DFT results

| Formula | Symmetry | System | Theory | Nanoparticle formation energy ΔEf at a size of 5 nm, using slab models relaxed only with a machine-learned interatomic potential [eV per atom] |
|---|---|---|---|---|
| Sr3Sc4O9 | R3 | - | r2SCAN, with faces that a learned potential relaxed and DFT didn't | -3.385 |
| ZrAs2 | Pnma | - | r2SCAN, with faces that a learned potential relaxed and DFT didn't | -0.751 |
| NbV4Ni4P4 | I4/m | face: (0 0 1) | r2SCAN, with faces that a learned potential relaxed and DFT didn't | -0.557 |
| ordered Hf0.5Zr1.5C | P-3m1 | - | r2SCAN, with faces that a learned potential relaxed and DFT didn't | -0.398 |
| RuNbO4 | I4_1md | - | r2SCAN, with faces that a learned potential relaxed and DFT didn't | -1.975 |
| Sc8Te3 | C2/m | - | r2SCAN+rVV10, with faces that a learned potential relaxed and DFT didn't | -0.556 |
| La2Zn5Sn | Cmcm | - | r2SCAN+rVV10, with faces that a learned potential relaxed and DFT didn't | -0.317 |
| MgNi4O5(O2)2 | P2/c | - | r2SCAN, with faces that a learned potential relaxed and DFT didn't | -0.884 |
| Ba3Mo2O9 | R-3c | - | r2SCAN, with faces that a learned potential relaxed and DFT didn't | -2.711 |
| monoclinic Dy2O3 | C2/m | - | r2SCAN, with faces that a learned potential relaxed and DFT didn't | -3.749 |
| Cu7GaAl4 | C2/m | - | r2SCAN, with faces that a learned potential relaxed and DFT didn't | 0.009 |
| Ba2HfO4 | I4/mmm | face: (1 0 0) | r2SCAN, with faces that a learned potential relaxed and DFT didn't | -3.278 |
| K3InSb2 | Ibam | - | r2SCAN+rVV10, with faces that a learned potential relaxed and DFT didn't | -0.470 |
| TiNb3O6 | R-3 | - | r2SCAN, with faces that a learned potential relaxed and DFT didn't | -2.664 |
| Sr3SeO6 | R-3 | face: (0 0 1) | r2SCAN, with faces that a learned potential relaxed and DFT didn't | -2.179 |
| defect chalcopyrite ZnGa2Te4 | I-4 | - | r2SCAN+rVV10, with faces that a learned potential relaxed and DFT didn't | -0.312 |